Computed values

GGA-PBEsol run on polar orthorhombic (Pca21) HfO2 with Sr on 6.25% of the cation sites and Mo on 6.25% of the cation sites, zero stress, one Hf28Sr2Mo2O64 SQS supercell, coherent switching path through the t-phase (remark: not checked against measurements) finished: switching barrier E_b = 26.0 meV per formula unit, energy difference between the reversed and initial states at fixed dopant positions = -11.5 meV per formula unit, spontaneous polarization P_s (half the switched charge along c) = 51.6 μC/cm2
HSE06 + a hydrogenic model with r2SCAN's band mass run on ordered AlSb0.5As0.5 (P-4m2, #115), Se(Sb) center, alloy with an ordered atomic arrangement (remark: spin-orbit coupling matters here, and is left out; this method missed its lab check) finished: (+/0) thermodynamic transition level above the valence band edge = 1.32 eV, (+/0) thermodynamic transition level below the conduction band edge = 0.02 eV